Simulation summary

crystal; space group; case; method; remark; surface energy [J/m2]
(112)-oriented Zr5N2 surface; C2/c; -; DFT (PBEsol); -; 1.97
V5Te8; C2/m; (11-1) surface; r2SCAN meta-GGA; -; 0.34
(010)-oriented NbMoNi6 surface; Pmm2; ISPIN = 1; r2SCAN meta-GGA; -; 2.81
Mg3Hg2Se5; C2; (30-1) surface; r²SCAN+rVV10; -; 0.49
Ag2CdSiTe4; I-4; (001) surface; r²SCAN+rVV10; may be polar; 0.52
(21-31)-oriented Y2Mn5Co12 surface; R-3m; -; r2SCAN meta-GGA; -; 1.87
(110)-oriented HfTiN2 surface; P4/mmm; -; r2SCAN meta-GGA; -; 1.56
(001)-oriented Ca3PtZn2 surface; Pnma; -; r2SCAN meta-GGA; -; 0.66
(100)-oriented Mn5Co6Ga surface; Immm; -; r2SCAN meta-GGA; -; 2.32
(111)-oriented LaIr2Al9 surface; I4_1/amd; -; r2SCAN meta-GGA; -; 1.24
(100)-oriented MgHf3N surface; Pm-3m; -; r2SCAN meta-GGA; -; 1.74
TaVC; P3m1; (01-11) surface; r²SCAN+rVV10; -; 2.89
(10-11)-oriented K4MgF6 surface; R-3c; -; r²SCAN+rVV10; -; 0.54
(21-31)-oriented Ni4Al3Si surface; R3; ISPIN = 1; r2SCAN meta-GGA; -; 1.87
Pd2TiIn; Fm-3m; (211) surface; r2SCAN meta-GGA; -; 1.59
(130)-oriented ScSb15Br48 surface; Cm; -; r²SCAN+rVV10; perhaps lowered by a distortion; 0.17